DFT results

A Ga atom (bonded to 4 O; 3.48 Å from the defect) at an O vacancy holding one H (charge -1; as H on metal; the missing O was bonded to 1 In, 2 Ga and 1 Zn; nearest metals Ga at 1.9 Å, Ga at 2.2 Å, In at 2.3 Å, Ga at 2.9 Å and Zn at 3.0 Å) in reduced-density amorphous InGaZnO4 (ρ = 4.75 g cm⁻³) was studied in LAK on r²SCAN geometries (remark: such values missed their lab check; a learned potential made the glass; metals trap two of the electrons, and in HSE06 such forms are almost never as stable as charge +1; the sign means little, as η is near 1), where its ⁷¹Ga NMR quadrupolar coupling parameter C_Q equals 11.8 MHz.